Computed values

r2SCAN on HSE06 geometries gives the lanthanum–fluorine complex (La_Hf–F_O) in m-hafnium(IV) oxide (charge -1, spin 1/2, on the O site with 3 Hf at a mean 2.08 Å, about C1 symmetry, nucleus: Hf with 7 O at 2.04 to 2.25 Å, 5.62 Å from the atom with the most spin) (remark: hardly checked against measurements for such a metal; this charge is never the stable one; the orbital term is left out, and may be large; the isotropic part lacks core polarization) an isotropic ¹⁷⁷Hf hyperfine coupling a of 15.4 MHz and an axial ¹⁷⁷Hf hyperfine coupling b (A∥ = a + 2b) of -0.41 MHz. r2SCAN on HSE06 geometries gives W on Hf's site next to interstitial O in HfZrO4 (Pc) (polar orthorhombic phase, Hf and Zr in alternate (001) planes, charge +1, spin 1/2, about C1 symmetry, nucleus: Hf with 7 O at 2.02 to 2.25 Å, 3.14 Å from the atom with the most spin) (remark: hardly checked against measurements for such a metal; this charge is never the stable one; the isotropic part lacks core polarization) an isotropic ¹⁷⁷Hf hyperfine coupling a of -2.84 MHz and an axial ¹⁷⁷Hf hyperfine coupling b (A∥ = a + 2b) of -0.15 MHz.